DFT results

Formula & Symmetry & Theory & Nearest-neighbour H–C distance [angstrom] & Nearest-neighbour C–O distance [angstrom] & C–C nearest-neighbor distance [angstrom] & Nearest-neighbour C–S distance [angstrom] & Nearest-neighbour Mn–O distance [angstrom] \\
\hline
MnH₂C₆O₄S & No. 15 & r2SCAN+rVV10 & 1.08 & 1.25 & 1.37 & 1.71 & 2.09 \\